DFT results

1. BiHfSr2O6 (P2_1/c, monoclinic), (010) slab, 6.0-Å-thick slab: DFT-r2SCAN surface formation energy 1.0 J/m²
2. Sn4In2PdSr2 (I4/mmm, tetragonal), In_Sn⁰ defect, 36-atom supercell, referenced to the pure elements: DFT-PBEsol defect formation energy 0.0 eV
3. Y6Ge2SbSe3 (P-1, triclinic), v_Ge⁰ defect, 36-atom supercell: DFT-HSE06 density of states within about 0.4 eV of the Fermi energy 0.257 states/eV per atom
4. TaLu2LaO7 (Cmcm, orthorhombic), Ti_Ta defect, 1/4 substitution: DFT-r2SCAN a 7.429 Å, cell length b 10.43 Å, lattice constant c 7.507 Å, doped-site bond distance d_avg, averaged over the 6 nearest neighbours 1.973 Å, volumetric strain based on volume per atom -0.937 %
5. InAg2Au6 (C2/m, monoclinic), (001) slab, 8.2-Å-thick slab: DFT (LDA) work function 5.3 eV
6. Al2Ga2YLa (P-3m1, trigonal), v_Al⁰ defect, 24-atom supercell, referenced to the pure elements: PET-OMat-S (machine-learned potential) defect formation energy 1.5 eV
7. MoZnO4 (P2/c, monoclinic), Fe_Zn defect, 1/4 substitution: DFT-r2SCAN substitutional energy 0.5 eV
8. GaIn4AsSb4 (I-4m2, tetragonal): BEEF-vdW calculated bandgap 0.0 eV